Computed values

formula & space group & theory & result \\
\hline
BaPd₄Sn₂ & I4/mcm & r2SCAN & N(E_F) 0.42 per eV per atom \\
Na₃Ag₃W₂O₆F₆ & R3̄ & HSE06 & calculated electronic band gap 4.02 eV \\
MnPd6Pt2 & C2/m & r2SCAN & total magnetic moment per atom 0.00 μB per atom \\
Cd₅OS₄ & I4̄m2 & r2SCAN & number of electrons in occupied 4d states per Cd atom 10; occupied Cd 4d band centre relative to the VBM -7.39 eV; number of electrons in occupied 2p states per O atom 5.3; occupied O 2p band centre relative to the VBM -1.91 eV; number of electrons in occupied 3p states per S atom 5.2; occupied S 3p band centre relative to the VBM -1.94 eV \\
Nb₂MoGe₆ & C222 & r2SCAN & atomic volume 15.8 A^3/atom \\
C₂₈H₃₆N₂O₄S₂ & P1̄ & r2SCAN+rVV10 & effective mass of electrons at an angle of 5° to the crystallographic b axis 1.3 m_e; CB effective mass m_e* at 6° from the a* direction 5.0 m_e \\
Sc₆Rh₅Au & Cmmm & r2SCAN & free-carrier plasma frequency 4.85 eV; rms band velocity at the Fermi level 5.42 ×10⁵ m/s; ρλ 12.2 ×10⁻¹⁶ Ω m²; minimum unscreened plasma frequency 4.33 eV; maximum plasma energy ħω_p 5.19 eV; ρ_0λ along the best axis 11.0 ×10⁻¹⁶ Ω m² \\
skutterudite IrSb₃ & - & HSE06 & calculated minimum vertical gap between the valence and conduction bands 0.68 eV; calculated fundamental gap including spin–orbit effects 0.69 eV; calculated E_g^dir (with SOC) 0.69 eV \\